* α-quartz SiO2, substitutional P impurity at the O site: r²SCAN (remark: this charge state isn't settled) distance between P and its nearest neighbor O in the +1 charge state 1.85 angstrom, Δr(P) from the lattice site, q = +1 1.10 angstrom, distance between P and its nearest neighbor Si in the 0 charge state 2.14 angstrom, Δr(P) from the lattice site, q = 0 0.73 angstrom, distance between P and its nearest neighbor Si in the -1 charge state 2.07 angstrom, Δr(P) from the lattice site, q = -1 0.74 angstrom
* Co-doped polar orthorhombic HfO2 (Pca2₁) with Co on 3.12% of cation sites and charge-compensating vacancies on 1.56% of O sites, unstressed, disorder represented by a single Hf31CoO63 quasirandom cell: r2SCAN+rVV10 (remark: not checked against measurements) bulk modulus K (VRH) 221 GPa, Hill shear modulus, GH 113 GPa
* Si0.5Ge0.5(100)-(2×1), with one Cl on each dimer atom, etch step (*Ge)(*Si)(*SiCl)GeCl + HCl(g) → (*Si)(*SiCl)GeCl2 + *GeH (HCl breaking the Ge-Ge back bond), at the Ge that starts bonded to Cl at 2.16, Si at 2.40, Si at 2.47 and Ge at 2.44 Å, whose 2.44 Å bond breaks, 1.22 nm² cell: r2SCAN+rVV10 (remark: one random arrangement of the alloy) zero-point contribution to the activation barrier measured from the adsorbed reactant -0.08 eV, ZPE correction to ETS (referenced to the separated reactants) -0.06 eV, ZPE(adsorbed reactant state) − ZPE(separated reactants) 0.03 eV, ZPE correction to ΔE_rxn (product relative to separated reactants) 0.05 eV
* Ru(0001), with a quarter layer of O in hcp hollows (2×2), reacted Cl2 (split into 2 × Cl (on Ru)), coverage 0.99 per nm²: r2SCAN on r2SCAN+rVV10 geometries (remark: other products may be lower) electron work function (EWF) with adsorbate 5.18 eV
* cluster of 2 W atoms on Si(111) with each top Si atom bonded to one CH3, most stable structure that is 3D or stands on the surface: r2SCAN+rVV10 r_min(W-W) within the cluster 2.11 angstrom, min. distance to a surface hydrogen atom 2.28 angstrom, overall charge state of the cluster from Bader charge analysis 0.14 e, net spin magnetisation of the cluster by Hirshfeld partitioning 0.4 μ_B, adhesion energy relative to the free cluster frozen in its supported geometry (positive = bound) 0.54 eV
* iron-doped ZrO2, antipolar orthorhombic phase (Pbca), 6.25% of cation sites doped, 1.56% of oxygen sites vacant as compensation, unstressed, disorder represented by a single Zr30Fe2O63 quasirandom cell: r²SCAN (remark: not checked against measurements) energy relative to the polar o-phase (Pca2_1) -1.7 meV per formula unit
* an adatom of O on free-standing monolayer WS2 (2H) under 2% biaxial compression: HSE06 thermodynamically stable charge state with the Fermi level at mid-gap 0.00 e, exclusively stable charge state 0.00 e
* a rearranged form of bare monoclinic HfO2(001), after replacing 2.8 O per nm² by 2 Cl each, 1.05 nm² cell: RPBE//r2SCAN+rVV10 (remark: a rebuilt layer, which a real surface needn't reach) change in vacuum level on surface modification, aligned to the potential in the slab interior 0.17 eV
* the reaction SiI3N(CH3)2* → SiI2N(CH3)2* + I* on Si-terminated Mo3Si(110): r2SCAN+rVV10//rev-vdW-DF2 (remark: not checked against measurements; an adsorbate has partly split) ΔE of reaction with adsorbates at infinite separation -1.55 eV
* cluster of 5 Ru atoms on a 1L h-BN sheet, lowest-energy structure found, unreacted with the surface: PBEsol (remark: the same calculation in r2SCAN+rVV10 missed its lab check) binding energy per atom relative to isolated adatoms (positive = bound) 2.82 eV, single-atom removal energy, referenced to an isolated adatom on the surface 4.75 eV, ΔE per atom relative to bulk metal 3.33 eV, average binding energy per atom of the supported cluster, free-atom reference (positive = bound) 4.44 eV, fragmentation energy into adsorbed clusters of 3 and 2 atoms 6.12 eV
* reaction Ti(CH3)2Cp2(g) + 2/3 Si3H8(g) → TiSi2(s) + 12/5 CpH(g) + 52/15 H2(g): ωB97M(2) with measured sublimation enthalpies and rev-vdW-DF2's formation energy of the solid (remark: the same calculation in ωB97M-V missed its lab check) ΔH_298K for the reaction 0.54 eV
* Co(CO)3* → Co(CO)2* + CO* on Si-terminated CoSi2(111) with 16.1 preadsorbed Si atoms/nm², cell cross-section 1.12 nm^2: optB88-vdW//rev-vdW-DF2 (remark: the same calculation in rev-vdW-DF2 missed its lab check on clean surfaces' barriers) Ea from the adsorbed reactant 0.27 eV, Ea,rev (from separately adsorbed products) 0.30 eV
* wurtzite GaN (space group P6_3mc, no. 186), substitutional Na impurity at the Ga site, charge +1, spin 3/2, about C3v symmetry, nucleus: Ga with 4 N at 1.92 to 1.96 Å, 1.96 Å from the atom with the most spin, mean of 3 alike: HSE06 (remark: the isotropic part lacks core polarization) ⁶⁹Ga isotropic hyperfine coupling -31.1 MHz, anisotropic part (A∥ − a_iso)/2 of the ⁶⁹Ga hyperfine interaction 0.93 MHz
* HfF4 (amorphous), reaction Hf* + 4 F* + 4 Hacac(g) → Hf vacancy + Hf(acac)4(g) + 4 HF(g) at a top Hf atom (originally bonded to 6 F), 1.39 nm^2 surface supercell: rev-vdW-DF2//r2SCAN+rVV10 (remark: r2SCAN+rVV10 missed its lab check on which materials etch; one site of one small amorphous model) net reaction energy per atom removed 2.58 eV
* unimolecular decomposition of the free SnHI3 cation to H + SnI3⁺: ωB97M-V//ωB97X-D3(BJ) (remark: not checked against measurements) ΔE_diss(0 K) 1.26 eV
* gaseous Zn(OSiH3)⁻, singlet, anion of: (siloxo)zinc: ωB97X-D3(BJ) zero-point vibrational energy 0.751 eV, lowest harmonic wavenumber ν̃_min 33 cm^-1, highest vibrational frequency in the harmonic approximation 2126 cm^-1
* single interstitial Li atom in a-Ti42C17N41, atom relaxed after insertion at the largest voids, unweighted mean over sites: RPBE on r2SCAN geometries (remark: not checked against measurements; a learned potential made the glass) E_sol (ref. bulk Li) -0.88 eV
* wurtzite AlN with Gd on 16.7% of the cation sites, stress-free, one quasi-random Al40Gd8N48 cell, uniform polarization reversal through the layered hexagonal structure: r2SCAN+rVV10 (remark: 4f levels left out) cell volume per cation at the saddle point 22.17 Å³, axial ratio c/a of the saddle-point configuration 1.284, theoretical band-gap energy (at the transition state) 2.53 eV
* Cr_Se in free-standing monolayer 2H-WSe2: rev-vdW-DF2 (remark: not checked against measurements) formation energy when neutral (from bcc Cr and solid Se) 4.27 eV
* gaseous SiCl3(NCO)⁻, doublet, anion of: trichloro(isocyanato)silane: ωB97X-D3(BJ) Hirshfeld charge on Si 0.23 e, lowest Hirshfeld partial charge on any Cl atom -0.33 e, highest Hirshfeld charge on any Cl atom -0.22 e, Hirshfeld charge on the isocyanato ligand -0.35 e, Hirshfeld atomic spin population of silicon 0.53, minimum Cl atomic spin population (Hirshfeld) 0.05
* Te-doped Si (Fd-3m, 9.2×10²⁰ cm⁻³, 1.85 at.% substitutional Te), periodic neutral impurities, r2SCAN lattice of the undoped host: r²SCAN (remark: not checked against measurements) theoretical ΔEg from dopant-induced strain only 0.016 eV
* gas-phase dissociative electron attachment e⁻ + SiBr(OMe)3 → Si(OMe)3⁻ + Br: B2GP-PLYP-D3(BJ)//ωB97X-D3(BJ) (remark: not checked against measurements) thermochemical threshold Eth(0 K) 3.09 eV
* TiBaO3 (space group P4mm, no. 99), tetragonal perovskite structure, in shear on (010) along [001], other stresses relaxed: RPBE (remark: in r2SCAN the structure is unstable, or nearly so, even before it's strained; the crystal gave way at the first strain) τ_true(γ = 0.35%) -0.98 GPa
* a-InGaZnO4 at a low density of 5.53 g/cm³, Ga atom (bonded to 4 O at 1.83 to 1.87 Å), pristine, quenched model 4: r²SCAN (remark: such values missed their lab check; a learned potential made the glass) NQCC C_Q for Ga-71 -5.3 MHz, ηQ 0.71
* bare W(110), reaction H2 → H* + H*, 1.13 nm² cell: RPBE//r2SCAN+rVV10 (remark: not checked against measurements) reaction energy from the separated reactants to the adsorbed products -1.22 eV
* amorphous Si3N4, reaction Si-N + H2S → Si-SH + H-N of one molecule with one Si-N bond, at one 1.65 Å bond picked as typical, with the attacked Si bonded to 4 N, and the leaving N to 2 Si at an angle of 129° to the bond, in the product: r2SCAN+rVV10 (remark: a learned potential made the glass; other bonds change too; the attacked bond doesn't fully break) q_Bader(attacked Si) 3.12 e, net atomic charge of the leaving N from Bader analysis -1.98 e, Bader charge on the S atom of the molecule -0.83 e, Bader charge on the transferred H atom 0.42 e
* 1T-PtS2 monolayer, free-standing, with one top-side S point vacancy and one Ag atom: rev-vdW-DF2 on r2SCAN+rVV10 geometries (remark: not checked against measurements) activation energy for passing through the sheet from above, starting from the landing site 2.78 eV, energy barrier for penetration through the sheet from below, measured from the landing site 2.00 eV
* clean TiN(100), reaction CF3C2H4SH → C3H4F3S* + H* (by C-H scission, with the H going to the surface's N), simulation cell cross-section 1.16 nm²: rev-vdW-DF2//r2SCAN+rVV10 (remark: r2SCAN+rVV10 missed its lab check on barriers) reaction barrier from the adsorbed state 0.92 eV, apparent barrier (transition state vs. separated reactants) 0.11 eV
* Hf0.5Zr0.5O2 in the polar orthorhombic Pca2_1 structure with Al replacing 6.25% and Ga replacing 6.25% of the cations, charge-balanced by vacancies on 3.12% of the O sites, mechanically free, single Hf14Zr14Al2Ga2O62 SQS, monodomain, long axis as 1, polarization as 3, sign of P taken from the fluorite reference: HSE06 (remark: not checked against measurements; the polar phase is strongly distorted) d33 -2.4 pm/V, d31 -4.5 pm/V, d32 -1.8 pm/V, d15 -4.8 pm/V, d24 8.6 pm/V, effective d33,f of a film clamped by its substrate, along c -3.89 pm/V
* gas-phase reaction GaBr3(NCMe) → GaBr3 + MeCN, NCMe: acetonitrile: ωB97M(2)//PBE0-D3(BJ) (remark: this method missed its lab check) BDE_298 79.4 kJ mol⁻¹
* SiH2CH2CHCH2(ads) → CH2CHCH2(ads) + SiH2(ads) on RhSi(011) with Si termination, MnP structure type, axes b < a < c: harmonic transition-state theory on r2SCAN+rVV10//rev-vdW-DF2 (remark: the same calculation in rev-vdW-DF2 missed its lab check on barriers; no saddle, as the path falls straight to the products) log10 kf(200 °C) in s⁻¹ 8.5, log10 kf(300 °C) in s⁻¹ 9.5, log10 kf(400 °C) in s⁻¹ 10.2, log10 of the backward rate constant in site⁻¹ s⁻¹ at 300 °C and unit coverages 9.0
* AlNi (space group Pm-3m, no. 221), vacancy-mediated Na diffusion, replacing aluminum, paired with a vacancy on the Al sublattice, rich limits from elemental solids or vacancy formation energy falling to zero, secondary compounds ignored: optB86b-vdW on r2SCAN geometries (remark: the same calculation in r2SCAN missed its lab check; an upper bound; diffusion in real samples may be far faster) activation energy of diffusion with equilibrium vacancies, Ni-rich 2.55 eV, activation energy of diffusion with equilibrium vacancies, Al-rich 3.61 eV